Simulation summary

crystal & system & theory & remark & result \\
\hline
an adlayer of NiCp on Al-terminated NiAl(100) & 1.0 nm² cell & rev-vdW-DF2 & - & work function at a coverage of 4.0 per nm² 3.70 eV; layer-averaged Bader charge of the adsorbates at a surface density of 4.0 nm⁻² -1.44 e \\
baddeleyite (zirconia) & zirconium-site palladium, μ_tot(q = +2) = 2 μB, μ_tot(q = +1) = 1 μB, q = +2 in a metastable atomic configuration & HISS & the same atoms are lower as another defect; the host also self-traps holes; from an extrapolated curve; such barriers missed their lab check, and real ones can be far lower & classical h⁺ capture barrier (CCD curve crossing, q_initial = +1) 0.07 eV; Marcus hole-capture barrier, q = +1 0.07 eV \\